crystal & case & theory & remark & transition level below conduction band (+1/0) [eV] & transition level above valence band (+1/-1) [eV] & transition level above valence band (+1/0) [eV] \\
\hline
one N atom replacing one O atom in a-InGaZnO₄ cooled at a rate of 3 K ps⁻¹ & at an O site originally bonded to Ga at 1.88 Å, Zn at 2.02 Å, Zn at 2.10 Å, In at 2.29 Å & HSE06 (relaxed in HSE06) & a learned potential made the glass; not checked against measurements, and a related check on crystals missed; one site in one model; includes a lasting rearrangement of the glass & 0.24 & 2.11 & 2.42 \\